rubidium hexafluoroscandate (#225) / HSE06 / calculated band gap: 8.40 eV
Cd4Se3S (Pmn21) / derived from G0W0@HSE06 / G₀W₀ quasiparticle gap opening relative to HSE06: 0.50 eV
HfZr2Rh3 (P-3m1), (10-13) surface / r2SCAN / specific surface energy: 1.62 J m-2
TlYS2 (R-3m) / HSE06 / calculated minimum direct band gap: 3.25 eV
ordered Ta0.5Nb1.5Ni(011) (#42), without spin polarization / r2SCAN / specific surface energy: 2.75 J m-2
Co3Mn5(130) (#65) / r2SCAN / workfunction: 3.92 eV
Bi2S2Se (#62) / rev-vdW-DF2 / atomic volume: 26.5 A^3/atom
AgHf2Pd3Zr6(110) (#123) / r2SCAN / workfunction: 3.79 eV
magnesium metaborate (#15) / r2SCAN / ΔE_f: -2.73 eV/atom
La5Sn3 (#193) / r2SCAN / magnetic moment: 0.36 Bohr magnetons per atom
beta-diboron trioxide(010) (#36) / r2SCAN / E_vac − E_VBM: 8.27 eV
HfNTiZn (#63) / r2SCAN / modulus of rigidity (G): 114 GPa / E-modulus: 280 GPa
Ti2Zr(11-20) (#191) / r2SCAN / specific surface energy: 1.93 J m-2
AsAu3Se4 (#31) / r2SCAN (remark: the crystal is unstable) / energy released on O2 uptake: 9.68 eV per molecule
CGa2Mo2 (#194) / r2SCAN / D_calc: 7.89 g/cm³ / energy relative to competing phases: 22 meV/atom / E_coh: 5.06 eV/atom / Fermi-level density of states: 0.35 per eV per atom
full-Heusler Co2FeIn / r2SCAN / bulk modulus K: 164 GPa
BCo2Fe (#62) / r2SCAN / largest local moment: 2.79 μ_B / magnetisation μ_0M: 1.70 T / Fermi-level spin polarization magnitude: 55 % / E(lowest non-FM order) − E(FM): 164.8 meV per magnetic atom
brenkite (CCa2F2O3) / r2SCAN / modulus of rigidity (G): 36 GPa / E-modulus: 95 GPa
AgKSe2(021) (#47) / r2SCAN+rVV10 / workfunction: 3.95 eV
TeSe (P3121) / r2SCAN+rVV10 / bulk modulus K: 22 GPa
MnSnTe4Tl2(110) (#121) / r2SCAN+rVV10 (remark: may be polar) / specific surface energy: 0.50 J m-2
NP3Sr6 (#206) / HSE06 / calculated band gap: 1.52 eV
Mn7(PO4)6 (P-1) / r2SCAN+U (remark: the magnetic order is undecided) / largest local moment: 4.32 μ_B / magnetisation μ_0M: 0.57 T / E(lowest non-FM order) − E(FM): -1 meV per magnetic atom
AgAsIn2Se2(112) (#8) / r2SCAN+rVV10 / specific surface energy: 0.50 J m-2
Ga2Pt5Zn (#65) / r2SCAN / top of the filled d band: -1.30 eV
La12Ni6Pb (#204) / r2SCAN / bulk modulus K: 38 GPa
CuInSTe (#24) / r2SCAN+rVV10 / bulk modulus K: 62 GPa
Fe4Ni(117) (#69) / r2SCAN / specific surface energy: 2.51 J m-2
Sc3Ga5O12 (Ia-3d) / derived from DFT (r2SCAN) / E_g (r2SCAN starting point of G0W0): 4.23 eV
FeCoB2 (Pmc21) / r2SCAN / D_calc: 7.27 g/cm³ / energy relative to competing phases: 41 meV/atom / Fermi-level density of states: 0.32 per eV per atom
S4SbSc (#82) / r2SCAN+rVV10 / atomic volume: 27.8 A^3/atom
NaB3S5 (Pna21) / r2SCAN+rVV10 / bulk modulus K: 38 GPa